orthorhombic InGa₃AlN₅ (#44), neutral In vacancy (V_In), 50-atom cell; TM; net spin moment of the cell: 3.002 μB; largest spin moment on one atom: 0.486 μB
hexagonal Gd2O3 (P-3m1), F substituting for O (6-fold site), 1 in 18; DFT (PBEsol); net spin moment of the cell: 83 μB; largest spin moment on one atom: 6.791 μB
β-RbSiH₃, neutral H vacancy (V_H) (site 2 of 2), 30-atom cell; DFT (r2SCAN); net spin moment of the cell: 1 μB; largest spin moment on one atom: 0.059 μB
monoclinic YFe₂O₄ (#10), Ga-for-Fe substitution (Ga_Fe), 1 in 8; BEEF-vdW (remark: doubtful: the moment doesn't fit the electron count, so bands are partly filled on this k-mesh); net spin moment of the cell: 4.545 μB; largest spin moment on one atom: 3.657 μB
monoclinic TiMnO₄ (#14), neutral Ti-on-Mn antisite defect (Ti_Mn), 36-atom cell; DFT (PBEsol); net spin moment of the cell: 3 μB; largest spin moment on one atom: 2.386 μB
orthorhombic Mg₃NiO₄ (#65), neutral Mg vacancy (V_Mg) (site 1 of 2), 32-atom cell; DFT (r2SCAN); net spin moment of the cell: 6 μB; largest spin moment on one atom: 1.489 μB
tetragonal SrHfO₃, Ti-for-Sr substitution (Ti_Sr), 1 in 8; SCAN+rVV10; net spin moment of the cell: 2.002 μB; largest spin moment on one atom: 1.653 μB
monoclinic ZnWO₄, Ru-for-W substitution (Ru_W), 1 in 4; DFT (PBEsol); net spin moment of the cell: 2 μB; largest spin moment on one atom: 0.897 μB
orthorhombic Y₃Sc₄N₇ (#71), neutral Y vacancy (V_Y) (site 2 of 2), 28-atom cell; TM (remark: doubtful: the moment doesn't fit the electron count, so bands are partly filled on this k-mesh); net spin moment of the cell: 2.039 μB; largest spin moment on one atom: 0.302 μB
melilite-type K₂CoV₂O₇, F-for-O substitution (F_O) (next to 2 V), 1 in 14; DFT (r2SCAN); net spin moment of the cell: 7 μB; largest spin moment on one atom: 2.499 μB
tetragonal ScGa₃Al₂N₆ (#115), neutral N vacancy (V_N) (site 2 of 3), 48-atom cell; r²SCAN+rVV10 (remark: doubtful: the moment doesn't fit the electron count, so bands are partly filled on this k-mesh); net spin moment of the cell: 0.565 μB; largest spin moment on one atom: 0.050 μB
triclinic Cu₃Nb₂O₈ (#2), Rh-for-Nb substitution (Rh_Nb), 1 in 4; r²SCAN+D3(BJ) (remark: not the ground state; doubtful); net spin moment of the cell: 4 μB; largest spin moment on one atom: 0.660 μB
β-MgMoO₄, Cr-for-Mg substitution (Cr_Mg) (site 1 of 2), 1 in 4; DFT (r2SCAN); net spin moment of the cell: 4 μB; largest spin moment on one atom: 3.104 μB
hexagonal KTl (#194), Au-for-Tl substitution (Au_Tl) (site 1 of 2), 1 in 16; DFT (r2SCAN) (remark: doubtful); net spin moment of the cell: 2 μB
monoclinic Cu₂ZnSnO₄ (#12), neutral Zn-on-Sn antisite defect (Zn_Sn), 32-atom cell; DFT (r2SCAN) (remark: doubtful); net spin moment of the cell: 2 μB; largest spin moment on one atom: 0.229 μB
tetragonal Ra₂TeF₂ (#139), Sb-for-Te substitution (Sb_Te), 1 in 5; DFT-LDA; net spin moment of the cell: 1 μB; largest spin moment on one atom: 0.506 μB